{"formula": "BrF₃", "sg": "Cmc2₁", "xc": "HSE06+D3", "energy of formation [eV per atom]": -0.9}
{"formula": "NdSCl", "sg": "P2₁/c", "xc": "r²SCAN+rVV10", "energy of formation [eV per atom]": -2.6}
{"formula": "HgZn2Se3", "sg": "Cc", "xc": "r2SCAN meta-GGA", "energy of formation [eV per atom]": -0.6}
{"formula": "LiBS3", "sg": "P21/c", "xc": "r²SCAN+rVV10", "energy of formation [eV per atom]": -0.7}
{"formula": "HfZr2C", "sg": "R-3m", "xc": "r2SCAN meta-GGA", "energy of formation [eV per atom]": -0.5}
{"formula": "Zn₃Al₂SeS₅", "sg": "P1", "xc": "HSE06 hybrid DFT", "energy of formation [eV per atom]": -1.0}
{"formula": "LaIrSn", "sg": "P6̄2m", "xc": "r2SCAN meta-GGA", "energy of formation [eV per atom]": -0.9}
{"formula": "CuGaSiSe4", "sg": "I-4", "xc": "r2SCAN meta-GGA", "energy of formation [eV per atom]": -0.5}
{"formula": "TaNiGe", "sg": "Pnma", "xc": "r2SCAN meta-GGA", "energy of formation [eV per atom]": -0.5}
{"formula": "Li2Pd2Si", "sg": "Fddd", "xc": "r²SCAN+rVV10", "energy of formation [eV per atom]": -0.6}
{"formula": "bixbyite Nd₂O₃", "xc": "r²SCANh", "energy of formation [eV per atom]": -3.6, "measured": "Nd2O3 (hexagonal, P-3m1): formation enthalpy -432.4 kcal/mol (298.15 K)"}
{"formula": "CdAlON", "sg": "Pmc2₁", "xc": "r2SCAN meta-GGA", "energy of formation [eV per atom]": -1.4}
{"formula": "Li₃Ni₇P₄", "sg": "C2/m", "xc": "r2SCAN meta-GGA", "energy of formation [eV per atom]": -0.6}
{"formula": "MgZn₂Se₃", "sg": "Cmc2₁", "xc": "r²SCAN+rVV10", "energy of formation [eV per atom]": -1.0}
{"formula": "BaSn₅", "sg": "P6/mmm", "xc": "r2SCAN meta-GGA", "energy of formation [eV per atom]": -0.3}
{"formula": "Rb3PdO2", "sg": "Pnnm", "xc": "r2SCAN meta-GGA", "energy of formation [eV per atom]": -1.0}